Crystal  Symmetry  System  Functional  Remark  Formation energy E_f [eV]
K₂NbO₆Ru  Fm3̄m  neutral H interstitial (Hᵢ), relative to the pure elements, supercell of 40 atoms  PBEsol  doubtful  -0.39